Simulation summary

## K$_2$Se$_5$ (dipotassium pentaselenide) in P2$_1$2$_1$2$_1$, start: r²SCAN
G₀W₀@r2SCAN results
least direct gap by G0W0 from r2SCAN: 1.93 eV
excess of the least direct gap over the band gap by G0W0 from r2SCAN: 0.04 eV

## HgGa4As4Se in R3m, start: r²SCAN
G₀W₀@r2SCAN results
least direct gap by G0W0 from r2SCAN: 0.99 eV
excess of the least direct gap over the band gap by G0W0 from r2SCAN: 0.00 eV

## CaBi2Te4 in R-3m, start: r²SCAN
G₀W₀@r2SCAN results
least direct gap by G0W0 from r2SCAN: 1.36 eV
excess of the least direct gap over the band gap by G0W0 from r2SCAN: 0.00 eV

## PbGe3Se4 in Pm, start: r²SCAN
G₀W₀@r2SCAN results
least direct gap by G0W0 from r2SCAN: 1.53 eV
excess of the least direct gap over the band gap by G0W0 from r2SCAN: 0.21 eV

## Bi$_2$TeS$_2$ in R3m, start: r²SCAN
G₀W₀@r2SCAN results
least direct gap by G0W0 from r2SCAN: 1.17 eV
excess of the least direct gap over the band gap by G0W0 from r2SCAN: 0.00 eV

## K3ScSi2O7 in P63/mmc, start: r²SCAN
G₀W₀@r2SCAN results
least direct gap by G0W0 from r2SCAN: 6.39 eV
excess of the least direct gap over the band gap by G0W0 from r2SCAN: 0.00 eV

## Nb$_2$CaO$_4$ in Pbcm, start: r²SCAN
G₀W₀@r2SCAN results
least direct gap by G0W0 from r2SCAN: 2.38 eV
excess of the least direct gap over the band gap by G0W0 from r2SCAN: 0.28 eV

## wurtzite-derived MoZn$_3$N$_4$, start: r²SCAN
G₀W₀@r2SCAN results
least direct gap by G0W0 from r2SCAN: 3.57 eV
excess of the least direct gap over the band gap by G0W0 from r2SCAN: 0.24 eV